| crystal | system | theory | remark | reaction barrier measured from the adsorbed reactant [eV] | energy of the activated complex relative to the reactant in the gas phase [eV] |
|---|---|---|---|---|---|
| reaction Ru(CH2CHCHCH2)(PhEt)* → Ru(CH2CHCHCH2)* + PhEt* on Ru(10-15) precovered with 5.9 O per nm² | 1.69 nm² cell, PhEt: ethylbenzene | r²SCAN+rVV10//rev-vdW-DF2 | the same calculation in rev-vdW-DF2 missed its lab check on clean surfaces' barriers; the layer rearranges into a higher form than its reference, and a lower one may exist; the search may have missed a lower arrangement of the layer; a lower path, on which other bonds change too, may exist; only an estimate, as no saddle converged | 0.58 | -2.73 |